Computed values

Ag$_3$MnP$_2$O$_8$ in P-1, no. 2, point defect v$_\text{O}$[0] (site 1 of 4), 42-atom supercell by PBEsol+DMFT => largest long-lived d-shell local moment in the paramagnetic state 4.800 μ_B, largest instantaneous d-electron local moment 4.821 μ_B
RuTlOCl$_4$, point defect v$_\text{Tl}$[0] in a sheet, 28-atom supercell by PBEsol+DMFT => largest long-lived d-shell local moment in the paramagnetic state 0.209 μ_B, largest instantaneous d-electron local moment 1.611 μ_B
FeCoPtNi in R3m, no. 160, (11-20) surface, 5.2-Å-thick slab by PBEsol+DMFT => largest long-lived d-shell local moment in the paramagnetic state 2.777 μ_B, largest instantaneous d-electron local moment 2.937 μ_B
ZrMnGe in Pnma, (010) surface, 7.4 Å film by PBEsol+DMFT => largest long-lived d-shell local moment in the paramagnetic state 3.390 μ_B, largest instantaneous d-electron local moment 3.563 μ_B